Simulation summary

Ni2Se3 (Cmcm), on the lattice of Pd2Se3; r2SCAN+rVV10; average nearest-neighbor distance ⟨dNN⟩ 2.335 Å; average of the 4 shortest interatomic distances from the Ni site 2.372 Å
Nb3Au2 (I4/mmm), +3% uniaxial strain along [001], other dimensions held; r2SCAN; average nearest-neighbor distance ⟨dNN⟩ 2.864 Å; shortest center-to-vertex distance in the Au coordination polyhedron 2.864 Å; distance from gold to the furthest atom in its first coordination sphere 3.400 Å
manganese tin selenide Mn2SnSe4 (I-42m), keeping the Mn2GeSe4 lattice; PBEsol; average nearest-neighbor distance ⟨dNN⟩ 2.448 Å; average of the 4 shortest interatomic distances from the Sn site 2.560 Å
intermetallic Hf3Ru4Zn (R-3m), under biaxial strain of +3% in the (0001) plane, other dimensions fixed; r2SCAN; average nearest-neighbor distance ⟨dNN⟩ 2.681 Å; shortest center-to-vertex distance in the Ru coordination polyhedron 2.659 Å; distance from ruthenium to the furthest atom in its first coordination sphere 3.245 Å
ZrAu5Ag2 (I4/mmm), on the lattice of ZrPd5Ag2; r2SCAN; average nearest-neighbor distance ⟨dNN⟩ 2.795 Å; average of the 12 shortest interatomic distances from the Au site 2.838 Å
intermetallic IrCo3 (Imm2), under biaxial strain of +1.6% in the (001) plane, other dimensions fixed; PBEsol; average nearest-neighbor distance ⟨dNN⟩ 2.533 Å; shortest center-to-vertex distance in the Co coordination polyhedron 2.531 Å; distance from cobalt to the furthest atom in its first coordination sphere 2.614 Å
NbSe2Cl2, 2D sheet, +2% in-plane uniaxial strain perpendicular to the shortest lattice vector, other dimensions fixed; HSE06; average nearest-neighbor distance ⟨dNN⟩ 2.469 Å; vertical distance between the top and bottom atoms 4.307 Å; shortest center-to-vertex distance in the Nb coordination polyhedron 2.600 Å; distance from niobium to the furthest atom in its first coordination sphere 2.974 Å
Ir3Se2Te4 (C2/m), +1.5% uniaxial strain along [100], other dimensions held; r2SCAN; average nearest-neighbor distance ⟨dNN⟩ 2.589 Å; shortest center-to-vertex distance in the Te coordination polyhedron 2.619 Å; distance from tellurium to the furthest atom in its first coordination sphere 2.885 Å
cesium scandium telluride CsScTe2 (Ama2), keeping the CsAlTe2 lattice; HSE06; average nearest-neighbor distance ⟨dNN⟩ 3.034 Å; average of the 4 shortest interatomic distances from the Sc site 2.759 Å
Ti8Si2C3N (Cm), sheared by +1.5% between the [001] and [010] axes; r2SCAN; average nearest-neighbor distance ⟨dNN⟩ 2.169 Å; shortest center-to-vertex distance in the N coordination polyhedron 2.073 Å; distance from nitrogen to the furthest atom in its first coordination sphere 2.216 Å
PbGe3Si14C2 (Pm), under biaxial strain of +2% in the (100) plane, other dimensions fixed; r2SCAN; average nearest-neighbor distance ⟨dNN⟩ 2.264 Å; shortest center-to-vertex distance in the Ge coordination polyhedron 2.269 Å; distance from germanium to the furthest atom in its first coordination sphere 2.503 Å
intermetallic MnFe3PtNi3 (Imm2), under biaxial strain of +1% in the (001) plane, other dimensions fixed; r2SCAN; average nearest-neighbor distance ⟨dNN⟩ 2.542 Å; shortest center-to-vertex distance in the Fe coordination polyhedron 2.514 Å; distance from iron to the furthest atom in its first coordination sphere 2.655 Å
intermetallic Pt3In2 (P63/mmc), sheared by +1.8% between the [0001] and [11-20] axes; r2SCAN; average nearest-neighbor distance ⟨dNN⟩ 2.742 Å; shortest center-to-vertex distance in the Pt coordination polyhedron 2.717 Å; distance from platinum to the furthest atom in its first coordination sphere 3.005 Å
zirconium germanide Zr3Ge (Pm-3n), keeping the Nb3Ge lattice; PBEsol; average nearest-neighbor distance ⟨dNN⟩ 2.626 Å; average of the 14 shortest interatomic distances from the Zr site 2.965 Å
Zr2RuGe2 (P4/mbm), +1% uniaxial strain along [110], other dimensions held; r2SCAN; average nearest-neighbor distance ⟨dNN⟩ 2.598 Å; shortest center-to-vertex distance in the Zr coordination polyhedron 2.712 Å; distance from zirconium to the furthest atom in its first coordination sphere 3.412 Å
Sr2Pb2SiGe (Imma), keeping the Sr2Ca2SiGe lattice; PBEsol; average nearest-neighbor distance ⟨dNN⟩ 3.110 Å; average of the 4 shortest interatomic distances from the Pb site 3.070 Å
ruthenium nickel silicide Ru5Ni2Si4 (P3m1), keeping the Ru5Ni2Ge4 lattice; r2SCAN; average nearest-neighbor distance ⟨dNN⟩ 2.475 Å; average first-shell bond length around the Si site 2.636 Å
ordered CdSe0.2Te0.8 (I-4), sheared by +2.25% between the [110] and [001] axes; r2SCAN; average nearest-neighbor distance ⟨dNN⟩ 2.752 Å; shortest center-to-vertex distance in the Cd coordination polyhedron 2.674 Å; distance from cadmium to the furthest atom in its first coordination sphere 2.850 Å
ScGa5B2N8 (P3m1), on the lattice of ScAl5B2N8; HSE06; average nearest-neighbor distance ⟨dNN⟩ 1.771 Å; average of the 4 shortest interatomic distances from the Ga site 1.879 Å
Hg3S2Se (R3m), keeping the Cd3S2Se lattice; r2SCAN; average nearest-neighbor distance ⟨dNN⟩ 2.564 Å; average of the 4 shortest interatomic distances from the Hg site 2.583 Å
IrCo3Ni (Imm2), +2% biaxial strain in the (010) plane, other dimensions held; PBEsol; average nearest-neighbor distance ⟨dNN⟩ 2.465 Å; shortest center-to-vertex distance in the Ni coordination polyhedron 2.420 Å; distance from nickel to the furthest atom in its first coordination sphere 2.604 Å
ZrGeO4 (P4/nbm), under biaxial strain of +2% in the (001) plane, other dimensions fixed; HSE06; average nearest-neighbor distance ⟨dNN⟩ 1.864 Å; shortest center-to-vertex distance in the Zr coordination polyhedron 2.236 Å; distance from zirconium to the furthest atom in its first coordination sphere 2.236 Å
intermetallic Ta2MoOs (Fm-3m), under biaxial strain of +4.5% in the (111) plane, other dimensions fixed; r2SCAN; average nearest-neighbor distance ⟨dNN⟩ 2.763 Å; shortest center-to-vertex distance in the Os coordination polyhedron 2.767 Å; distance from osmium to the furthest atom in its first coordination sphere 2.874 Å
Cs2PtI6 (Fm-3m), +1.5% biaxial strain in the (111) plane, other dimensions held; r2SCAN; average nearest-neighbor distance ⟨dNN⟩ 3.015 Å; shortest center-to-vertex distance in the Pt coordination polyhedron 2.702 Å; distance from platinum to the furthest atom in its first coordination sphere 2.702 Å